Al3B8 (space group Fmmm); DFT (PBEsol); mass per unit volume: 2.86 g/cm³; energy relative to competing phases: 71 meV/atom; electronic density of states at the Fermi level N(E_F): 0.19 per eV per atom
O7 P1 Sm3 (space group P2₁/c); r2SCAN meta-GGA (remark: 4f moments left out); net spin moment: 0.00 Bohr magnetons per atom
Al1 Bi4 Cs1 (space group Pnma); r2SCAN+rVV10; K_0: 23 GPa
Cr5 Ge3 (space group I4/mcm); r2SCAN meta-GGA; K_0: 82 GPa
As1 Ga1 S1 Zn1 (space group R3m), (011̄8) facet; r2SCAN+rVV10; specific surface energy: 0.75 J m-2
MnFe2TiO6 (space group R-3); r2SCAN+U with independent particles and r2SCAN+U's gap; spread of the absorption onset energy E_onset between polarisations: 0.07 eV; IPA optical dielectric constant: 6.54; α at λ = 589 nm: 11.23 per μm; theoretical maximum solar cell efficiency for a film 30 nm thick: 10.1 %
LaZn3Si (space group I4mm), spin-orbit: if heavy; r2SCAN meta-GGA; r2SCAN square-wire resistivity ρ (w = 8 nm, T = 300 K, any SOC correction included): 42.9 μΩ·cm
W7GeSi4 (space group P4/nmm); r2SCAN meta-GGA; K_0: 258 GPa
Ga8Bi3Sb5 (space group P1); Meep, on r2SCAN+rVV10; wire grid polarizer transmission (365 nm): 58 %
BaLaNb2O3N3 (space group P1); HSE06 hybrid DFT; theoretical E_g^dir: 2.83 eV; theoretical E_g (with SOC): 2.78 eV; mass per unit volume: 6.69 g/cm³; energy relative to competing phases: 23 meV/atom
Be2SnGeP4 (space group I-4); HSE06 hybrid DFT; net spin moment: 0.00 Bohr magnetons per atom
Be1 In4 S8 Zn1 (space group F4̄3m); r2SCAN meta-GGA; volume: 20.7 Å^3/atom